Calculated properties

(100)-oriented Ni$_{4}$Cu$_{3}$ surface in I4/mmm, 4.9 Å film by HSE12s (remark: doubtful: it includes the strain energy of another functional's geometry) → surface energy σ 0.91 J/m2
(11-20)-oriented InAl$_{3}$P$_{3}$Sb surface in R3m, 4.1 Å film by LDA (remark: doubtful: it includes the strain energy of another functional's geometry) → surface energy σ 0.67 J/m2
(001)-oriented CaCO$_{3}$-IIIb surface in P-1, 12.4 Å film by HISS → theoretical energy band gap 7.00 eV
K$_{3}$YCl$_{6}$ in R-3 by PBEsol (remark: doubtful) → orientationally averaged effective hole mass (harmonic average) 1.473 m_0
Pt$_{7}$Cu in Fm-3m, iron substitutional on copper, 1 in 4 by HSE06 → spin polarisation near the Fermi level -26.45 %, largest single-site spin moment (m$_{max}$) 3.856 μB
MoRu$_{2}$Ni$_{2}$ in I4mm by PBEsol → mean density of states in a window of roughly ±0.4 eV centred on E$_{F}$ 1.229 states/eV per atom
(100)-oriented Sc$_{5}$AsSe$_{5}$ surface in C2/m, 17.1 Å film by PBEsol → workfunction 3.75 eV
InAl$_{2}$BN$_{4}$ in P-42m, neutral lithium interstitial, 64-atom cell, from the pure elements by HSE06 (remark: doubtful: it includes the strain energy of another functional's geometry) → E$_{f}$ 1.42 eV
In$_{3}$Al$_{4}$P$_{4}$Sb$_{3}$ in R3m, neutral missing aluminum atom (site 2 of 4), 42-atom cell by LDA → mean density of states in a window of roughly ±0.4 eV centred on E$_{F}$ 0.196 states/eV per atom
L12 FePd$_{3}$, lead substitutional on iron, 1 in 8 by PBEsol → mean density of states in a window of roughly ±0.4 eV centred on E$_{F}$ 0.976 states/eV per atom, spin polarisation near the Fermi level -44.49 %, largest single-site spin moment (m$_{max}$) 3.318 μB
SrAu$_{2}$SiSe$_{4}$ in I222, antimony substitutional on selenium, 6.25% Sb by r2SCAN → a-axis length 6.678 Å, b 7.832 Å, lattice parameter c 8.221 Å, average of the 2 shortest interatomic distances from the doping site 2.567 Å, volume change per atom -0.055 %
TaNb$_{2}$WP$_{4}$ in Pmm2 by PBEsol → mean density of states in a window of roughly ±0.4 eV centred on E$_{F}$ 0.325 states/eV per atom